Calculated properties

Compound; Symmetry; Case; Method; Surface energy [J/m²]
KBaAsO4; Pnma; (111) surface plane; r2SCAN; 0.57
TmNi2Ge2; I4/mmm; (103) surface plane, without spin polarization; r2SCAN; 1.20
In2TeSe2; I4_1md; (101) surface plane; r2SCAN; 0.40
BaCaHf7O16; R3; (2-1-13) surface plane; r2SCAN; 1.01
Co13Ir2; P-1; (212) surface plane; r2SCAN; 2.28
Zn2TiO4; I-42d; (110) surface; r2SCAN; 0.96
Sc3CO2; Immm; (103) surface; r2SCAN; 1.34
cadmoindite (CdIn2S4); -; (310) surface plane; r2SCAN+rVV10; 0.68
Hf2Ti3Ge4; P2_1/c; (102) surface plane; r2SCAN; 1.93
ZrTaSi; Pnma; (112) surface; r2SCAN; 2.45
Sc4Se2S3; C2/m; (201) surface plane; r2SCAN; 0.58
Al8BiAs7; F-43m; (311) surface; r2SCAN+rVV10; 1.10
ZnSb2O4; P42/mbc; (210) surface; r2SCAN+rVV10; 0.60
SrGeO3; Pm-3m; (110) surface plane; r2SCAN; 1.31
HgCd2Te3; Cc; (33-1) surface plane; r2SCAN+rVV10; 0.33
pyrochlore Lu2Hf2O7; -; (211) surface plane; r2SCAN; 1.73
Na8Tl7Ni8SbF48; P3; (10-11) surface plane; r2SCAN; 0.42
Ti3ON; R3c; (11-26) surface plane; LDA; 2.53
LaNi2Ga3; P6/mmm; (10-10) surface, no spin; r2SCAN; 1.12
Fe5Ga3; Cmmm; (010) surface plane; r2SCAN; 1.71
MnNi4Ga3; R-3m; (01-18) surface; r2SCAN; 1.42
BiSbTe3; P2/m; (001) surface plane; r2SCAN+rVV10; 0.16
Sr2MgGe2O7; P-421m; (101) surface; r2SCAN; 0.99
NaSbBr4; P2/c; (010) surface plane; r2SCAN+rVV10; 0.19